First-principles data

With PBEsol on rescaled r²SCAN geometries, we obtain for interstitial H in Ti3SiC2 (space group P63/mmc) (under 1 bar of H2, if no compound forms) (remark: not checked against measurements) a log10 of the solubility in H atoms per host atom (100 °C) of -6.0, a log10 of the solubility in H atoms per host atom (400 °C) of -4.8 and a log10 of the solubility in H atoms per host atom (800 °C) of -4.2.